Simulation summary

| compound | system | functional | remark | result |
|---|---|---|---|---|
| EtOH adsorbed on AlN(10-10), with one F on each top Al and one H on each top N | coverage 1.08 per nm², intact | rev-vdW-DF2//r2SCAN+rVV10 | not checked against measurements | electronic adsorption energy ΔE_ads, exothermic negative -0.76 eV |
| α-cristobalite SiO2(101) with 4.9 single silanols per nm² | reaction O-SiH(NMe2)(OH)* + H2O → O-SiH(OH)2* + HNMe2 (co-reactant's ligand exchange; following O-H* + SiH(NMe2)3 → O-SiH(NMe2)2* + HNMe2 and then O-SiH(NMe2)2* + H2O → O-SiH(NMe2)(OH)* + HNMe2; the grafted Si is bonded to one O of the surface), 1.63 nm² cell | r2SCAN+rVV10 | this method missed its lab check on barriers; a higher saddle may lie on the way | intrinsic activation energy (adsorbed state to transition state) 0.79 eV; E_TS relative to the separated reactants -0.11 eV |